Simulation summary

compound, space group, system, theory, result
rubidium sodium indium chloride (Rb2NaInCl4), P2/m, -, DFT-PBEsol, lowest Γ-point phonon frequency excluding acoustic modes (imaginary reported as negative) 32.72 cm⁻¹; mean electronic dielectric constant ε_∞ 3.018; directionally averaged long-wavelength refractive index 1.737
Nb2Pd3 intermetallic, Immm, +3% uniaxial strain along [010], MACE-MPA-0 (machine-learned potential), lowest Γ-point phonon frequency excluding acoustic modes (imaginary reported as negative) 56.32 cm⁻¹
yttrium scandium oxide (Y3ScO), Pm-3m, -, SG4, lowest Γ-point phonon frequency excluding acoustic modes (imaginary reported as negative) 143.0 cm⁻¹
Ca2AlF8, C2/m, +3% shear strain between [100] and [010], SevenNet-0 (machine-learned potential), lowest Γ-point phonon frequency excluding acoustic modes (imaginary reported as negative) 74.11 cm⁻¹
Mg2Pb2Se3Te, Cm, -, DFT-r2SCAN, lowest Γ-point phonon frequency excluding acoustic modes (imaginary reported as negative) 21.01 cm⁻¹; mean electronic dielectric constant ε_∞ 10.69; directionally averaged long-wavelength refractive index 3.270
SnGeSi4, Imm2, -, PET-OMat-S (machine-learned potential), lowest Γ-point phonon frequency excluding acoustic modes (imaginary reported as negative) 76.99 cm⁻¹; mean phonon thermal conductivity κ_ph at a temperature of 300 K 43.13 W/m-K; lattice thermal conductivity (κ_xx + κ_yy + κ_zz)/3 at 300 K with one isotope per element 48.26 W/m-K
Cu3Ni2 intermetallic, C2/m, on the lattice of Mo3Ni2, SevenNet-l3i5 (machine-learned potential), lowest Γ-point phonon frequency excluding acoustic modes (imaginary reported as negative) -41.88 cm⁻¹
AlSeCl7, P1, -, r²SCAN+D3(BJ), lowest Γ-point phonon frequency excluding acoustic modes (imaginary reported as negative) 38.50 cm⁻¹
rubidium mercury scandium fluoride (RbHgScF6), P312, -, HISS+SOC, lowest Γ-point phonon frequency excluding acoustic modes (imaginary reported as negative) 52.42 cm⁻¹
magnesium boron nitride, P63/m, -, DFT-PBEsol, lowest Γ-point phonon frequency excluding acoustic modes (imaginary reported as negative) 233.3 cm⁻¹; mean electronic dielectric constant ε_∞ 5.307; mean phonon thermal conductivity κ_ph at a temperature of 300 K 13.85 W/m-K; κ_L perpendicular to c at 300 K 13.86 W/m-K; c-axis κ_lat at 300 K 13.82 W/m-K; lattice thermal conductivity (κ_xx + κ_yy + κ_zz)/3 at 300 K with one isotope per element 14.28 W/m-K
magnesium zinc indium oxide (MgZnIn4O8), R3m, -, DFT-PBEsol, lowest Γ-point phonon frequency excluding acoustic modes (imaginary reported as negative) 89.16 cm⁻¹
ScInS3, P21/m, on the lattice of ScInSe3, DFT-r2SCAN, lowest Γ-point phonon frequency excluding acoustic modes (imaginary reported as negative) 37.84 cm⁻¹; mean electronic dielectric constant ε_∞ 5.095; directionally averaged long-wavelength refractive index 2.257